Computed values

* chalcopyrite CdSiAs2, Fe(Si) defect, 10% Fe doping: HSE06 hybrid DFT calculated maximum gap around the Fermi energy 0.978 eV, calculated occupied-unoccupied gap 0.000 eV, net spin magnetic moment per cell 4 μ_B, highest spin magnetic moment among all atomic sites 3.670 μ_B [experiment: undoped CdSiAs2 (chalcopyrite, I-42d): band gap 1.55 eV (298 K, direct)]
* Pd2Si (P4/nmm), (1 0 0) slab, 9.3 Å thick layer: HSE06 hybrid DFT (remark: doubtful: it includes the strain energy of another functional's geometry) surface energy γ 1.33 J/m^2
* CaIn2SnTe4 (P2/m), neutral Sn interstitial, 32-atom cell, from the pure elements: PET-MAD-S 1.6 (machine-learned potential) ΔEf 1.15 eV
* La2LuScO6 (P-6m2), Cl(O) defect (next to 3 Lu), 1/24 substitution: HSE06 hybrid DFT (remark: doubtful: the cell, or its vacuum, may be too small for this result) calculated maximum gap around the Fermi energy 2.325 eV, calculated occupied-unoccupied gap 1.859 eV
* KTiPSe5 (C2/m), (1 1 0) slab, 13.5 Å thick layer: HSE06 hybrid DFT calculated Eg (direct) 1.901 eV
* Y3Rh3In2 (P6_3/mcm), Sn(In) defect, 1/8 substitution: BLYP near-Fermi-level density of states (DOS, window half-width ≈ 0.4 eV) 0.660 states/eV per atom
* Mg7In (Fm-3m): GGA-PBEsol (remark: doubtful) near-Fermi-level density of states (DOS, window half-width ≈ 0.4 eV) 0.415 states/eV per atom
* Mg2PtAg3O6 (C2/m), (1 0 0) slab, 7.6 Å thick layer: HSE06 hybrid DFT calculated band-gap energy 0.00 eV
* SrFeO6I (P312): GGA-PBEsol (remark: not the ground state) c44 39.92 GPa, highest spin magnetic moment among all atomic sites 3.889 μ_B, ν_VRH 0.307, longitudinal wave speed cL in a polycrystal 5.535 km s⁻¹, polycrystalline shear wave velocity 2.919 km s⁻¹, Debye temperature (elastic) 404.5 K
* In3Ga2As2Sb3 (I-4m2): r2SCAN meta-GGA V/N 29.9 Å³ per atom
* TaRhCoZn (F-43m): HSE06 hybrid DFT near-Fermi-level density of states (DOS, window half-width ≈ 0.2 eV) 0.298 states/eV per atom, spin polarisation near the Fermi level 99.16 %, highest spin magnetic moment among all atomic sites 1.542 μ_B
* pseudo-hollandite TlCr5S8: r2SCAN+rVV10 (remark: not the ground state) highest spin magnetic moment among all atomic sites 2.904 μ_B